* (110) zinc-blende SiGe surface in F-43m, cubic, 9.8 Å thick hydrogen-passivated film: hybrid DFT (HSE06) calculated smallest direct gap 1.726 eV